Computed values

- wurtzite InAs: LDA min. optical phonon freq. at Γ (imag. as negative) 38.52 cm^-1
- SnSSe, sheet, +2% biaxial strain in its plane: PET-OMAD-S (machine-learned potential) min. optical phonon freq. at Γ (imag. as negative) 132.3 cm^-1
- cubic diamond (C), +1% biaxial strain in the (111) plane: PET-OMat-S (machine-learned potential) min. optical phonon freq. at Γ (imag. as negative) 1217 cm^-1
- CoPtGeSi (Pm): PET-OMat-S (machine-learned potential) min. optical phonon freq. at Γ (imag. as negative) 74.40 cm^-1
- Bi₃Te₂Se (P3m1): GFN1-xTB (tight binding) min. optical phonon freq. at Γ (imag. as negative) 11.70 cm^-1
- Y₄As₂S₃ (P6̄m2): PBEsol min. optical phonon freq. at Γ (imag. as negative) 35.53 cm^-1
- GaBNAs (P6̄m2): PBE+D3(BJ) min. optical phonon freq. at Γ (imag. as negative) 23.50 cm^-1
- TiVGe₂ (Pmmm): PET-MAD-S 1.6 (machine-learned potential) min. optical phonon freq. at Γ (imag. as negative) -37.00 cm^-1
- ordered Mg₃P₀.₅As₁.₅ (R3̄m): SevenNet-0 (machine-learned potential) min. optical phonon freq. at Γ (imag. as negative) 46.68 cm^-1
- InGa2B2As5 (I-4m2): PET-MAD-S 1.6 (machine-learned potential) min. optical phonon freq. at Γ (imag. as negative) 59.66 cm^-1
- BaMgOS (Cmcm): PBEsol min. optical phonon freq. at Γ (imag. as negative) 56.48 cm^-1, average high-frequency dielectric constant 4.596, directionally averaged long-wavelength refractive index 2.144
- HfSSe (C2/m): PBE+D3(BJ) min. optical phonon freq. at Γ (imag. as negative) 55.26 cm^-1
- KLiTa2O6 (R3): MACE-MPA-0 (machine-learned potential) min. optical phonon freq. at Γ (imag. as negative) 48.58 cm^-1
- Ga₂AlAs₃ (Imm2), +2% biaxial strain in the (001) plane: GFN1-xTB (tight binding) min. optical phonon freq. at Γ (imag. as negative) 63.93 cm^-1
- ordered In₀.₅Ga₀.₅Se, free-standing 2D crystal, +0.8% uniaxial strain in its plane, at right angles to a shortest lattice vector: PET-OMat-S (machine-learned potential) min. optical phonon freq. at Γ (imag. as negative) 41.01 cm^-1
- CaAg₄As₂ (R3̄m): MACE-MPA-0 (machine-learned potential) min. optical phonon freq. at Γ (imag. as negative) 57.41 cm^-1
- InB₃N₄ (P3m1): PET-MAD-S 1.6 (machine-learned potential) min. optical phonon freq. at Γ (imag. as negative) 127.7 cm^-1
- GeSSe, sheet, on the lattice of SnSSe: PBE min. optical phonon freq. at Γ (imag. as negative) 64.81 cm^-1
- TaNbSe5 (Amm2): SevenNet-l3i5 (machine-learned potential) min. optical phonon freq. at Γ (imag. as negative) -64.81 cm^-1
- ZrGeSi4N8 (Pm): SevenNet-l3i5+D3(BJ) (machine-learned potential) min. optical phonon freq. at Γ (imag. as negative) 58.68 cm^-1
- Fe₄CoNi (Pm): MEAM (force field) min. optical phonon freq. at Γ (imag. as negative) 71.65 cm^-1
- TaMoCSi (R3m): PET-MAD-S 1.6 (machine-learned potential) min. optical phonon freq. at Γ (imag. as negative) 155.6 cm^-1
- zinc-blende GaBi (F4̄3m), -2% biaxial strain in the (110) plane: RPBE min. optical phonon freq. at Γ (imag. as negative) 168.3 cm^-1
- ordered AlP₀.₅As₀.₅ (P3m1), +2% biaxial strain in the (0001) plane: LDA min. optical phonon freq. at Γ (imag. as negative) 50.21 cm^-1, average high-frequency dielectric constant 8.997, directionally averaged long-wavelength refractive index 2.999
- Cu₆PbSb (P4/mmm): MACE-MPA-0 (machine-learned potential) min. optical phonon freq. at Γ (imag. as negative) 38.74 cm^-1
- ordered NbAs₀.₅P₀.₅ (Imm2), +2% biaxial strain in the (001) plane, other dimensions held: PET-OMAD-S (machine-learned potential) min. optical phonon freq. at Γ (imag. as negative) 143.6 cm^-1
- ordered Rb₀.₅K₀.₅AlBr₄ (Cmmm): r²SCAN+rVV10 min. optical phonon freq. at Γ (imag. as negative) -43.63 cm^-1
- Mg3P2 (Pn-3m), -1.5% biaxial strain in the (111) plane: SevenNet-0 (machine-learned potential) min. optical phonon freq. at Γ (imag. as negative) 41.45 cm^-1
- Li3BiSe3 (R3c): PBEsol min. optical phonon freq. at Γ (imag. as negative) 44.60 cm^-1, average high-frequency dielectric constant 7.470
- ordered Sc₀.₅In₀.₅N (P3̄m1), +2.4% uniaxial strain along [0001]: PBE min. optical phonon freq. at Γ (imag. as negative) 66.75 cm^-1
- InGa2NAs2 (P3m1): PBE min. optical phonon freq. at Γ (imag. as negative) 43.49 cm^-1
- ordered In₀.₅Ga₀.₅P₀.₂₅As₀.₇₅ (Pm): PBEsol min. optical phonon freq. at Γ (imag. as negative) 40.26 cm^-1